Computed values

Q: What does PBE give for InAlN2 (Pmmn) (remark: doubtful: it includes the strain energy of another functional's geometry)?
A: The E<sub>f</sub> is -0.31 eV/atom.